When the recoil ejection of AlO from the surface of initially clean Al(111) with 1.2 O atoms added per nm² (AlO kicked as a unit along the outward surface normal, shared ligands included, bound by 9 Al-Al and 2 O-Al bonds, Al 0.76 Å below the topmost atom, 0.83 nm² supercell, T = 0 K, one 11.1 eV recoil trajectory) is calculated with r²SCAN molecular dynamics, the outward normal displacement Δz of AlO at 65.92 fs is 3.53 Å, the outward normal displacement Δz of AlO at 79.43 fs is 4.01 Å, the outward normal displacement Δz of AlO at 97.04 fs is 4.55 Å and the outward normal displacement Δz of AlO at 114.08 fs is 5.03 Å.